Computed values

With r2SCAN meta-GGA, we obtain for Li3Nb2S11 [C2/c] an electron effective mass m* of 1.47 m0.